Calculations on an O atom (bonded to 3 In and 1 Ga at 1.92 to 2.42 Å) in a-InGaZnO4 model prepared by cooling at 3 K/ps (defect-free, quenched sample 7) with HSE06 on r2SCAN geometries (remark: such values missed their lab check; a learned potential made the glass) yield a NQCC C_Q for ¹⁷O of -3.07 MHz.